C5Si4Zr (I-4) / GFN1-xTB (tight binding) (remark: doubtful) / effective mass of electrons 3.68 m₀
ordered HfSn0.5Ge0.5O4 (C222) / r²SCAN+D3(BJ) / effective mass of electrons 0.46 m₀
CuS4Sb (C2/c) / rVV10 / effective mass of electrons 0.59 m₀
CsNaTeBr4Cl2 (C2) / DFT (PBEsol) / effective mass of electrons 1.61 m₀
CsIrSe2 (P63/mmc) / DFT (PBEsol) / effective mass of electrons 0.31 m₀
Na2RbS6Sc3 (Cm) / DFT (PBEsol) (remark: doubtful) / effective mass of electrons 0.82 m₀
CaHfN2 (I-42d) / DFT (PBEsol) / effective mass of electrons 0.49 m₀
AsGaN2Sb2 (P3m1) / DFT (PBEsol) (remark: doubtful: the gap is so narrow that the bands may be inverted) / effective mass of electrons 0.13 m₀
ordered In0.2Al0.8Sb0.8As0.2 (R3m) / DFT (r2SCAN) (remark: doubtful: the gap is so narrow that the bands may be inverted) / effective mass of electrons 0.10 m₀
InIrMgTi (F-43m) / SCAN+rVV10 / effective mass of electrons 1.98 m₀
FH2K3 (P-3m1) / DFT (PBEsol) / effective mass of electrons 0.55 m₀
Al2MgSe4 (Cccm) / TPSS / effective mass of electrons 0.19 m₀